Calculated properties

clean AlN(000-1)-(2×2) with Al adatoms, neutral Sb atom on N's site, surface supercell of 1.00 nm²
functional: RPBE//r²SCAN+rVV10
remark: r2SCAN+rVV10 missed its lab check; includes a rearrangement of the surface
segregation energy from the fifth atomic layer to an adatom-bearing site in the top atomic layer (negative if favorable): -6.03 eV
ΔE_seg, 5th atomic layer → threefold outermost-layer site (< 0 if favourable): -5.53 eV
relative energy of the impurity in the third vs. the fifth atomic layer (negative if the third is more stable): -2.69 eV